tetragonal Sc2HfGa in P4/mmm
functional: PBEsol
lowest optical phonon at the zone centre (negative if imaginary): 110.8 cm⁻¹
resistivity from phonons at 300 K (in the basal plane): 35.26 μΩ cm
resistivity from phonons at 300 K (along c): 68.91 μΩ cm
electron-phonon coupling constant λ: 0.463
electrons' mean free path at 300 K: 3.283 nm

SrNi in P63/mmc
functional: HSE03
lowest optical phonon at the zone centre (negative if imaginary): 42.16 cm⁻¹